Simulation summary

When cubic Cs3Sb in Fm-3m, No. 225 is calculated with DFT (PBE), the me* is 0.15 m₀.
When Ti3Pt3Ge2Si in C2221, No. 20 is calculated with DFT (r2SCAN), the me* is 0.58 m₀.